Simulation summary

InN [F-43m] by PBE (remark: doubtful) -> isotropic shear modulus μ (Hill approximation) 48.19 GPa, polycrystalline Young's modulus (Hill) 127.6 GPa, elastic stiffness constant C11 154.6 GPa, elastic stiffness constant C12 103.6 GPa, elastic stiffness constant C44 73.65 GPa, Poisson's ratio from the Hill-averaged bulk and shear moduli 0.324